{"formula": "Pb2SSe", "sg": "P4/mmm", "case": "at 2 GPa", "xc": "DFT-PBEsol", "atomic volume [Å³/atom]": 26.2}